Calculated properties

crystal; space group; system; theory; result
PdPtAl4; R-3m; P = 7.5 GPa; DFT-PBEsol; density of states within about 0.2 eV of the Fermi level 0.382 states/eV per atom
hexagonal FeSe; P6_3/mmc; -; DFT-PBE; "density of states within about 0.2 eV of the Fermi level 1.106 states/eV per atom; mean Fermi velocity 2.981 10⁵ m/s; spin polarisation near the Fermi level -42.99 %; largest spin moment on one atom 2.287 μB"
AgCuSn; I4/mmm; uniaxial [110] strain of +2.4%; DFT (LDA); density of states within about 0.2 eV of the Fermi level 0.325 states/eV per atom
W3Hf2Si10; C2/m; at the lattice parameters of W3Mo2Si10; DFT-r2SCAN; density of states within about 0.4 eV of the Fermi level 0.234 states/eV per atom